* Si$_{8}$C$_{3}$Ge$_{5}$ (#8), +1.2% biaxial strain parallel to (001): PBE+D3(BJ) density of states within about 0.4 eV of the Fermi level 0.129 states/eV per atom
* Zr$_{5}$CuSn$_{3}$ intermetallic (#193), uniaxial [0001] strain of +3%: r²SCAN density of states within about 0.4 eV of the Fermi level 0.771 states/eV per atom, energy relative to the unstrained cell 10.37 meV/atom, uniaxial stress, positive in tension 5.187 GPa
* Ti$_{5}$CoSb$_{2}$ (titanium cobalt antimonide) (#140), -3% biaxial strain parallel to (100): GGA-PBE density of states within about 0.4 eV of the Fermi level 1.219 states/eV per atom, energy relative to the unstrained cell 21.06 meV/atom, mean in-plane stress, positive in tension -6.840 GPa
* TaW$_{2}$Mo$_{2}$C$_{5}$ (tantalum tungsten molybdenum carbide) (#187), P$\bar{6}$m2 ordered phase, 7% dissimilar pairs: r²SCAN density of states within about 0.4 eV of the Fermi level 0.278 states/eV per atom
* defect pyrochlore CsW$_{2}$O$_{6}$: DFT-LDA (remark: doubtful) density of states within about 0.4 eV of the Fermi level 0.505 states/eV per atom
* NbNi$_{9}$Al$_{2}$ intermetallic (#123), uniaxial [100] strain of -0.75%: GGA-PBEsol (remark: doubtful) density of states within about 0.4 eV of the Fermi level 0.498 states/eV per atom
* trigonal ordered ReS0.5Se1.5 (P3m1, #156): PBE+D3(BJ) density of states within about 0.4 eV of the Fermi level 0.703 states/eV per atom
* SrAsNO$_{2}$ (#123): r²SCAN density of states within about 0.4 eV of the Fermi level 0.218 states/eV per atom
* WNb$_{3}$Se$_{7}$Te (#156), under biaxial strain of +1.5% in the (0001) plane, other dimensions fixed: vdW-DF2 (remark: doubtful) density of states within about 0.4 eV of the Fermi level 0.594 states/eV per atom
* W2MoReS8 (Pmm2), +0.75% biaxial strain in the (010) plane: PBE+D3(BJ) density of states within about 0.4 eV of the Fermi level 0.235 states/eV per atom
* Pt$_{2}$Ge (platinum germanide) (#62): GGA-PBEsol density of states within about 0.4 eV of the Fermi level 0.254 states/eV per atom
* WReO$_{6}$ (tungsten rhenium oxide) (#51): r²SCAN density of states within about 0.4 eV of the Fermi level 0.129 states/eV per atom
* Ba$_{4}$Mg$_{2}$In$_{2}$Si$_{3}$Ge (#42), uniaxial [001] strain of +1%: GGA-PBEsol density of states within about 0.4 eV of the Fermi level 0.487 states/eV per atom, energy relative to the unstrained cell 0.769 meV/atom, uniaxial stress, positive in tension 0.834 GPa
* TbTe (terbium telluride) (#139): r²SCAN (remark: not the ground state; doubtful) density of states within about 0.4 eV of the Fermi level 1.283 states/eV per atom
* HfNb$_{7}$C$_{2}$N$_{6}$ (#25), at 5 GPa: GGA-PBE density of states within about 0.4 eV of the Fermi level 0.432 states/eV per atom
* Ga$_{3}$O$_{4}$ (gallium oxide) (#227): GGA-PBEsol density of states within about 0.4 eV of the Fermi level 0.202 states/eV per atom
* HfNi6Ge3Si3 (P-6m2), -0.75% biaxial strain in the (0001) plane: GGA-PBE density of states within about 0.4 eV of the Fermi level 0.564 states/eV per atom
* HfVSiGe (#6), with the lattice vectors of HfTiSiGe: TPSS density of states within about 0.4 eV of the Fermi level 0.840 states/eV per atom
* Mo$_{2}$Pt$_{4}$NiSi$_{5}$ (molybdenum platinum nickel silicide) (#6), uniaxial [001] strain of -2%: r²SCAN density of states within about 0.4 eV of the Fermi level 0.447 states/eV per atom, energy relative to the unstrained cell 3.713 meV/atom, uniaxial stress, positive in tension -3.970 GPa
* Li3Fe3TeO8 (R-3m), +1.6% uniaxial strain along [0001]: GGA-PBEsol (remark: doubtful) density of states within about 0.4 eV of the Fermi level 0.396 states/eV per atom, spin polarisation near the Fermi level -86.58 %
* AgO$_{2}$ (silver oxide) (#227): GGA-PBE (remark: doubtful) density of states within about 0.4 eV of the Fermi level 1.069 states/eV per atom
* MoNb$_{5}$N$_{6}$ (molybdenum niobium nitride) (#187): WC density of states within about 0.4 eV of the Fermi level 0.301 states/eV per atom
* Ru$_{2}$PtAg intermetallic (#156), under biaxial strain of +3% in the (0001) plane, other dimensions fixed: WC density of states within about 0.4 eV of the Fermi level 0.776 states/eV per atom
* SnSTe (#187), with the lattice vectors of WSTe: rVV10 density of states within about 0.4 eV of the Fermi level 0.510 states/eV per atom